Calculated properties

Q: What does GFN1-xTB (tight binding) give for GeSi₃Sn₂ (space group Imm2) (uniaxial strain ∥ [010]: -2%)?
A: The E_strain is 2.506 meV atom⁻¹ and the σ_uniaxial (tensile > 0) is -1.565 GPa.

Q: What does rigid-ion Morse (force field) give for O₃SiZn (space group Imm2) ((010) biaxial strain, ε∥ = +2%, ε⊥ = 0)?
A: The E_strain is 10.46 meV atom⁻¹ and the ⟨σ∥⟩ (tension positive) is 8.586 GPa.

Q: What does PET-MAD-S 1.6 (machine-learned potential) give for AgCuS (space group P4/nmm) (ε_biax = +3.6% in the (100) plane)?
A: The E_strain is 12.42 meV atom⁻¹ and the ⟨σ∥⟩ (tension positive) is 3.254 GPa.

Q: What does DFT-PBEsol give for HgSeTeZn (space group P2) ((001) biaxial strain, ε∥ = +3%, ε⊥ = 0)?
A: The E_strain is 13.06 meV atom⁻¹ and the ⟨σ∥⟩ (tension positive) is 2.633 GPa.